First-principles data

Task: estimate the DFT-r2SCAN result for Na3Tb2DyS6 [C2/m].
Answer: shortest Dy–S bond length 2.75 Å, shortest Tb–S bond length 2.76 Å and shortest Na–S bond length 2.91 Å

Q: What does DFT-r2SCAN give for orthorhombic Ba4InNbO8 [Cmmm]?
A: The effective mass of holes in the a direction is 1.7 m₀, the hole effective mass along [001] is 2.5 m₀ and the hole effective mass along [010] is 3.2 m₀.

Task: estimate the DFT-r2SCAN result for Pd6CuZn2 [P42/mnm].
Answer: cell volume per atom 14.1 Å3/atom

Task: estimate the r²SCAN+rVV10 result for C16H30Si2 [P-1].
Answer: CB effective mass me* at 23° from the a* direction 9.3 m₀ and effective electron mass at 4° to the [111] direction 26 m₀

Task: estimate the DFT-r2SCAN result for orthorhombic La2Pt6SnSi [Pmmn].
Answer: ρλ along the worst axis 21.8 ×10⁻¹⁶ Ω m²

Task: estimate the r²SCAN+U+rVV10 result for monoclinic KTi2Cl6 [C2/m].
Answer: formation enthalpy -1.99 eV atom⁻¹

Q: What does DFT-r2SCAN give for Ni7Si2Sb [I4/mmm]?
A: The C_abs/V of a small sphere in water (400–700 nm) is 21 μm²/μm³ and the C_abs/V of a small sphere in water (700–1350 nm) is 5.1 μm²/μm³.

Q: What does r²SCAN+rVV10 give for monoclinic GdRhCl6 [C2]?
A: The cell volume per atom is 25.4 Å3/atom.